Simulation summary

According to r²SCAN, rhombohedral Bi3LuO6 in R3 has a density of 9.52 g/cm³, an energy above competing phases of 70 meV/atom and a cohesive energy of 4.68 eV/atom.
According to optB86b-vdW, rhombohedral SiS2F12 in R-3 has a density of 2.67 g/cm³ and an energy above competing phases of -11 meV/atom.